Calculated properties

## cubic barium silver arsenide (Ba2AgAs) (Fm-3m, No. 225)
DFT (r2SCAN) results
min. optical phonon freq. at Γ (imag. as negative): 69.71 cm-1
average lattice thermal conductivity at 300 K: 1.070 W/(m K)
isotropic average of the lattice thermal conductivity tensor at 300 K in the absence of isotopic disorder: 1.072 W/(m K)

## Sc2InAl2N5 (I4mm)
PET-OMAD-S (machine-learned potential) results
min. optical phonon freq. at Γ (imag. as negative): 64.68 cm-1

## rhombohedral CdPb4STe4 (R3m, No. 160), strained +1.2% in shear between [11-20] and [1-100]
hybrid DFT (HSE06) results
min. optical phonon freq. at Γ (imag. as negative): 19.63 cm-1

## orthorhombic Nb-Ru-Mo compound NbRu2Mo3 (Amm2, No. 38)
DFT (PBEsol) results
min. optical phonon freq. at Γ (imag. as negative): 10.85 cm-1

## tetragonal magnesium tin sulfide (Mg3SnS4) (P4/mmm, No. 123)
DFT (PBEsol) results
min. optical phonon freq. at Γ (imag. as negative): 66.06 cm-1

## TaAg2Cu3 (P4mm)
DFT (r2SCAN) results
min. optical phonon freq. at Γ (imag. as negative): 72.00 cm-1

## NbVAg8 (Cmmm)
PET-OMat-S (machine-learned potential) results
min. optical phonon freq. at Γ (imag. as negative): 60.73 cm-1

## cubic magnesium hafnium oxide (Mg6HfO8) (Fm-3m, No. 225)
hybrid DFT (HSE06) results
min. optical phonon freq. at Γ (imag. as negative): 155.0 cm-1